{"compound": "rock-salt gallium(II) telluride", "system": "ε_biax = +2.25% in the (001) plane, all other strains zero", "method": "DFT (PBEsol)", "lowest optical phonon at the zone centre (negative if imaginary) [cm⁻¹]": 59.26}